Computed values

Task: estimate the r²SCAN result for C1 N2 O2 Y2 (space group P-3m1) (+3% biaxial strain in the (0001) plane).
Answer: volume 14.5 Å³ per atom

Task: estimate the PET-OMAD-S (machine-learned potential) result for Al2 As2 Sr1 (space group P63/mmc).
Answer: volume 24.4 Å³ per atom

Task: estimate the HSE result for N6 P1 V1 Zn4 (space group Cm).
Answer: volume 11.0 Å³ per atom

Task: estimate the r²SCAN+D3(BJ) result for Pd1 Pt1 S8 Sn2 (space group P-1) (+3.6% biaxial strain in the (100) plane).
Answer: volume 21.5 Å³ per atom

Q: What does GFN1-xTB (tight binding) give for Al2 In1 P3 (space group I-4m2)?
A: The volume is 23.1 Å³ per atom.

Task: estimate the B3LYP result for Al3 Ga1 La4 O12 (space group P-1).
Answer: volume 11.4 Å³ per atom

Task: estimate the SOGGA result for Ag2CdSiSe3Te (space group Cm) (-3% biaxial strain in the (100) plane).
Answer: volume 25.0 Å³ per atom

Task: estimate the DFT-LDA result for In3 S2 Se2 (space group C2/m) (-3% biaxial strain in the (001) plane).
Answer: volume 22.1 Å³ per atom